Ba2ZrO3 (Immm, #71) by r²SCAN+rVV10 => formation energy from the elements -2.94 eV/atom
CsNiFeF6 (Imma, #74) by r²SCAN+U => formation energy from the elements -2.69 eV/atom
Ba2GdCu2CoO7 (Pmmm, #47) by r²SCAN+U => formation energy from the elements -2.17 eV/atom
Sc (Fm-3m, #225) by r2SCAN => formation energy from the elements 0.07 eV/atom
YWN2 (P-1, #2) by r2SCAN => formation energy from the elements -1.05 eV/atom
Ir2NbAl (P4/mmm, #123) by r2SCAN => formation energy from the elements -0.88 eV/atom
Hg2BeTe3 (Cc) by r²SCAN+rVV10 => formation energy from the elements -0.25 eV/atom
KGeSb (P6_3mc, #186) by r2SCAN => formation energy from the elements -0.34 eV/atom
NdBrF2 (P2_1/m, #11) by r²SCAN+rVV10 => formation energy from the elements -3.73 eV/atom
Ba16Te7SO40 (P-1) by r²SCANh => formation energy from the elements -2.22 eV/atom
Co2Al (P-3m1, #164) by r2SCAN => formation energy from the elements -0.32 eV/atom
CdSnAsP (Cc, #9) by r²SCAN+rVV10 => formation energy from the elements -0.17 eV/atom
ZrNbO4F (P222_1, #17) by r2SCAN => formation energy from the elements -3.23 eV/atom
fcc Pr (Fm-3m) by r2SCAN => formation energy from the elements 0.01 eV/atom
LiH5C3O4 (P21/c) by rev-vdW-DF2 => formation energy from the elements -0.93 eV/atom
Ni2ZnSi (Fm-3m, #225) by r2SCAN => formation energy from the elements -0.37 eV/atom